crystal	space group	theory	result
YCuSnS3	Ama2	PET-OMat-S (machine-learned potential)	enthalpy of formation -1.07 eV atom⁻¹
GaCuSi₂O₆	R32	GGA-PBEsol	DOS near EF (about ±0.2 eV) 0.252 states/eV per atom